HfTi<sub>3</sub>N<sub>4</sub> [Pm-3m, #221], sulfur at an interstitial site by DFT-r2SCAN -> binding energy (BE) of one additional S atom -5.81 eV, lattice volume expansion due to a single sulfur interstitial 21.3 Å³, net cell magnetic moment change ΔM for one added S atom 0.00 μ_B
Ti<sub>7</sub>SiN<sub>8</sub> [Fm-3m, #225], sulfur at an interstitial site by DFT-r2SCAN (remark: with the framework broken) -> binding energy (BE) of one additional S atom -5.55 eV
Fe<sub>2</sub>Co<sub>3</sub> [I4/mmm, #139], sulfur at an interstitial site by DFT-r2SCAN -> binding energy (BE) of one additional S atom -2.90 eV, lattice volume expansion due to a single sulfur interstitial 17.7 Å³, net cell magnetic moment change ΔM for one added S atom -1.09 μ_B
Nb5Si3 [P63/mcm], interstitial S by DFT-r2SCAN -> binding energy (BE) of one additional S atom 2.96 eV, lattice volume expansion due to a single sulfur interstitial 9.1 Å³, net cell magnetic moment change ΔM for one added S atom 0.00 μ_B
Ni<sub>9</sub>GaB<sub>8</sub> [Cmcm, #63], sulfur at an interstitial site by DFT-r2SCAN -> binding energy (BE) of one additional S atom -3.84 eV, lattice volume expansion due to a single sulfur interstitial 17.4 Å³, net cell magnetic moment change ΔM for one added S atom 0.00 μ_B
Bi<sub>2</sub>Mg<sub>4</sub>O<sub>9</sub> [P-3c1, #165], sulfur at an interstitial site by DFT-r2SCAN -> binding energy (BE) of one additional S atom -0.51 eV, lattice volume expansion due to a single sulfur interstitial 33.4 Å³, net cell magnetic moment change ΔM for one added S atom 2 μ_B
o-Ni<sub>4</sub>B<sub>3</sub>, sulfur at an interstitial site by DFT-r2SCAN (remark: with one B atom pushed out of its site, with the framework broken) -> binding energy (BE) of one additional S atom -3.79 eV
Ca2GdO3 [P-3m1], interstitial S by DFT-r2SCAN (remark: with one O atom pushed out of its site, with the framework broken) -> binding energy (BE) of one additional S atom 1.14 eV
TiTaSi [Fddd, #70], sulfur at an interstitial site by DFT-r2SCAN -> binding energy (BE) of one additional S atom -1.52 eV, lattice volume expansion due to a single sulfur interstitial 16.2 Å³, net cell magnetic moment change ΔM for one added S atom 0.57 μ_B
Cr<sub>5</sub>N<sub>6</sub> [P6<sub>3</sub>/mcm, #193], sulfur at an interstitial site by DFT-r2SCAN (remark: may include the filling of a band) -> binding energy (BE) of one additional S atom -5.01 eV
LaNi<sub>5</sub>Ge<sub>3</sub> [Cmcm, #63], sulfur at an interstitial site by DFT-r2SCAN -> binding energy (BE) of one additional S atom -0.81 eV, lattice volume expansion due to a single sulfur interstitial 18.2 Å³, net cell magnetic moment change ΔM for one added S atom 0.00 μ_B
Zr<sub>8</sub>C<sub>3</sub>N<sub>2</sub> [C2/m, #12], sulfur at an interstitial site by DFT-r2SCAN -> binding energy (BE) of one additional S atom 3.20 eV, lattice volume expansion due to a single sulfur interstitial 10.9 Å³, net cell magnetic moment change ΔM for one added S atom 0.00 μ_B